{"formula": "amorphous Al2O3 with 7.2 OH per nm²", "case": "reaction O-H* + MoO2Cl2 → O-MoO2Cl* + HCl at a full inhibitor layer of (dimethylamino)trimethylsilane (bound by SiMe3(NMe2) + H* → SiC3H9* + C2H7N; 2.7 per nm²), 1.11 nm² cell, gas at 10 Pa", "xc": "transition-state theory on ωB97M-V//r2SCAN+rVV10", "remark": "not checked against measurements; one patch of a glass that a learned potential made; the slab has a lower form; with estimated vibrations", "Arrhenius E_a of the reaction from the adsorbed state at 400 °C [eV]": 0.77, "log10 of the rate constant from the adsorbed state in s⁻¹ at 400 °C": 6.0, "common logarithm of the rate coefficient for the reverse process (per second) at 400 °C": 11.5, "log10 of the reactive sticking probability at 400 °C": -6.3}
{"formula": "Cu2O", "sg": "Pn-3m", "case": "Zn on Cu's site", "xc": "r2SCAN with HSE06 band edges", "remark": "this method missed its lab check on levels", "ZPL (h⁺ capture at q = 0) [eV]": 1.30, "Franck-Condon shift d_FC for capture of a hole by a center of charge 0 [eV]": 0.09, "average phonon energy for hole capture in charge state 0 [meV]": 39, "classical NMP hole-capture barrier (initial charge state 0) [eV]": 3.93, "emission bandwidth at 300 K for hole capture by a center of charge 0 [eV]": 0.18}
{"formula": "silicon (Si)", "sg": "Fd-3m", "case": "boron interstitial at the 30° Shockley partial, Burgers vector 1/6⟨112⟩, line along ⟨110⟩, glide plane (111), core structure: glide set, with its core atoms paired along the line, one defect per 15.4 Å of line", "xc": "r2SCAN meta-GGA", "nearest-neighbor distance of B at the dislocation core, charge state 0 [Å]": 2, "Löwdin atomic charge of B at the dislocation core (defect charge state 0) [e]": -0.57, "local magnetic moment of B at the dislocation core, charge state 0 (Hirshfeld partitioning) [Bohr magnetons]": 0.27, "lowest-energy site to core center distance (q = 0) [Å]": 1.1, "ΔV/V (Voronoi) of its most favorable site in the clean core (q = 0) [%]": 1.3}
{"formula": "gaseous PtO(OH)", "case": "name: hydroxooxoplatinum", "xc": "r2SCAN-D4//ωB97X-D3(BJ)", "remark": "not checked against measurements; the double hybrid and the other functionals disagree", "adiabatic ionisation potential (AIP) [eV]": 9.72}